First-principles data

| Crystal | Case | Theory | Remark | Segregation energy E_seg (zero: solute substituting in bulk IrAl, negative: bound) [eV] |
|---|---|---|---|---|
| W substituting for Ir at the Σ5 (310)[001] symmetric tilt grain boundary in IrAl with the CsCl structure | replacing the least crowded iridium atom, one solute atom for every 0.85 nm² | r2SCAN | not checked against measurements | -0.54 |